Simulation summary

* monoclinic NbVSe₄ (space group Pm, no. 6): PBEsol+SOC magnetic moment 0.27 μB per atom